rev-vdW-DF2//r²SCAN+rVV10 gives the etch reaction GaF3(s) + 2 C2H6(g) → GaF(C2H5)2(g) + 2 HF(g) of GaF3(s) (R-3c) (remark: only r2SCAN+rVV10 has a lab check's verdict) a net reaction energy per atom removed of 3.80 eV.
RPBE//r²SCAN+rVV10 predicts that the etch reaction 1/2 Y2O3(s) + 3 HCl(g) + 2 PMe3(g) → YCl3(PMe3)2(g) + 1.5 H2O(g) of bulk Y2O3 (Ia-3) (remark: only r2SCAN+rVV10 has a lab check's verdict) has a net reaction energy per atom removed of -1.59 eV.
r²SCAN+rVV10 gives the reaction Zr* + 4 F* + 2 CH4(g) → Zr vacancy + ZrF2(CH3)2(g) + 2 HF(g) at a top Zr atom (originally bonded to 6 F; already out on the surface, 6.4 Å from its lattice site) on ZrO2(-111) (monoclinic, fluorinated surface, 18.0 F/nm²) (in a rebuilt form of the surface, 1.33 nm² cell) (remark: this method missed its lab check on which materials etch; the surface has many rebuilt forms, and lower ones may exist; the surface is metastable, as it has a lower form) a net reaction energy per atom removed of 7.40 eV.
RPBE//r²SCAN+rVV10 gives the etch reaction MnCl2(s) + 2 HBr(g) → MnBr2(g) + 2 HCl(g) of MnCl2(s) (R-3m) (remark: only r2SCAN+rVV10 has a lab check's verdict) a net reaction energy per atom removed of 0.66 eV.
RPBE//r²SCAN+rVV10 predicts that the etch reaction CaO(s) + 2 HCl(g) + TMEDA(g) → CaCl2(TMEDA)(g) + H2O(g) (TMEDA = tetramethylethylenediamine) of CaO(s) (Fm-3m) (remark: only r2SCAN+rVV10 has a lab check's verdict) has a net reaction energy per atom removed of -1.38 eV.
r²SCAN+rVV10 predicts that the etch reaction ScF3(s) + 2 NMe3(g) → ScF3(NMe3)2(g) of bulk ScF3 (Pm-3m) has a net reaction energy per atom removed of 0.78 eV.
r²SCAN+rVV10 gives the reaction Al* + 3 F* + 2 HCl(g) → Al vacancy + AlFCl2(g) + 2 HF(g) at a top Al atom (originally bonded to 6 F) on α-AlF3(01-12), six-coordinated site (1.92 nm² cell) (remark: this method missed its lab check on which materials etch) a net reaction energy per atom removed of 6.20 eV.
ωB97M-V//r²SCAN+rVV10 predicts that the etch reaction NiF2(s) + HBr(g) → NiFBr(g) + HF(g) of bulk NiF2 (P42/mnm) (remark: only r2SCAN+rVV10 has a lab check's verdict) has a net reaction energy per atom removed of 2.82 eV.
RPBE//r²SCAN+rVV10 gives the etch reaction ZrF4(s) + 4 Htfac(g) → Zr(tfac)4(g) + 4 HF(g) (tfac = trifluoroacetylacetonate) of ZrF4(s) (C2/c) (remark: only r2SCAN+rVV10 has a lab check's verdict) a net reaction energy per atom removed of 2.12 eV.
RPBE//r²SCAN+rVV10 predicts that the reaction Cu* + Cl* + dmpe(g) → Cu vacancy + CuCl(dmpe)(g) (dmpe = 1,2-bis(dimethylphosphino)ethane) at a top Cu atom (originally bonded to 3 Cl) on CuCl(110) slab (1.60 nm² cell) (remark: not checked against measurements; the whole slab distorted, so it may not be the real surface) has a net reaction energy per atom removed of -0.73 eV.
HSE06-D3(BJ)//r²SCAN+rVV10 predicts that the reaction Cd* + 2 F* + 2 H2(g) → Cd vacancy + CdH2(g) + 2 HF(g) at a top Cd atom (originally bonded to 7 F) on CdF2(111) slab (1.50 nm² cell) (remark: r2SCAN+rVV10 missed its lab check on which materials etch) has a net reaction energy per atom removed of 4.36 eV.
rev-vdW-DF2//r²SCAN+rVV10 predicts that the reaction Sn* + 4 F* + HBr(g) → Sn vacancy + SnF3Br(g) + HF(g) at a top Sn atom (originally bonded to 6 F) on SnF4(001) slab (1.65 nm² cell) (remark: r2SCAN+rVV10 missed its lab check on which materials etch) has a net reaction energy per atom removed of 2.66 eV.